First-principles data

crystal & functional & remark & result \\
\hline
InGaAs$_{2}$ with an a-Y$_{0.9}$Al$_{0.1}$O$_{1.5}$ overlayer & dielectric-dependent PBE0 & a learned potential made the glass; this method failed its lab check & computed insulator band gap 5.844 eV \\
NbCr$_{2}$/InAlP$_{2}$(001) contact & r²SCAN with HSE06 band edges & this method failed its lab check & n-type Schottky barrier 0.88 eV; p-type Schottky barrier 1.35 eV \\
P6$_{3}$/mmc C(0001) on a P$\bar{6}$2m Pd$_{2}$Si(0001) substrate & r²SCAN+rVV10 & - & work of separation W$_{sep}$ 0.53 J m⁻²; minimum interfacial distance 2.97 Å; contact potential difference Φ(C) − Φ(Pd$_{2}$Si) -0.28 eV \\
Mo$_{3}$Ge/diamond(111) contact & r²SCAN with HSE06 band edges & this method failed its lab check & n-type Schottky barrier 3.95 eV; p-type Schottky barrier 1.35 eV \\